With DFT-PBEsol, we obtain for Zr3PtNiAuZn3 (P3) a density of electronic states g(E) within roughly 0.4 eV on either side of the Fermi level of 0.606 states/eV per atom.

Calculations on NiGaSi₂O₆ (R3) with vdW-DF2 yield a volume of 10.1 A^3/atom.

With r²SCAN+rVV10+SOC, we obtain for a Ge-for-Ga substitution (site 3 of 3) in Ba-Mg-Ga-Al compound Ba₂MgGa₄Al₃ (C222) (site fraction 1/12) a density of electronic states g(E) within roughly 0.4 eV on either side of the Fermi level of 0.270 states/eV per atom.

With MS-B86bl, we obtain for a film, in (110) orientation, of Pd₃Te (palladium telluride) (~14 Å thick) a density of electronic states g(E) within roughly 0.2 eV on either side of the Fermi level of 0.427 states/eV per atom.

Calculations on the (001) surface of Ir-Al compound IrAl₂ (Cmcm) (t_film = 7.1 Å) with DFT-r2SCAN yield a ⟨dNN⟩ of 2.441 Å, a slab thickness between the outermost nuclei of 5.000 Å and a shortest interatomic contact of 2.370 Å.

Calculations on K₂IClF₂ (I4mm) with DFT-HSE06 yield a density of 2.949 g/cm^3, a ⟨dNN⟩ of 2.476 Å and an I–neighbour distance averaged over the 2 closest atoms of 2.364 Å.

Calculations on a Mg-for-Al substitution (site 6 of 6) in Ga₂Al₆N₇P (P3m1) (site fraction 1/18) with DFT-PBEsol yield a density of electronic states g(E) within roughly 0.4 eV on either side of the Fermi level of 0.024 states/eV per atom.

Calculations on CuHg₂AlS₄ (copper mercury aluminum sulfide) (I-4) with PET-MAD-S 1.6 (machine-learned potential) yield an enthalpy of formation of -0.61 eV/atom.

With DFT-PBEsol, we obtain for the (10-10) surface of Zn₃S₂Te (P6₃mc) (t_film = 6.8 Å) a surface energy σ of 0.60 J m-2.

With DFT-HSE06, we obtain for the (100) surface of La-Rh-Ni-Ga compound LaRhNiGa₂ (P4/nmm) (t_film = 4.3 Å) (remark: doubtful) a density of electronic states g(E) within roughly 0.2 eV on either side of the Fermi level of 0.322 states/eV per atom.

Calculations on the (100) surface of Na₂LiPSe₄ (I-4) (t_film = 14.2 Å) with DFT-PBEsol yield a theoretical bandgap energy of 1.40 eV.

With r²SCAN+SOC, we obtain for the (100) surface of BaRh2Zn2 (I4/mmm) (6.7 Å film) a WF of 3.56 eV.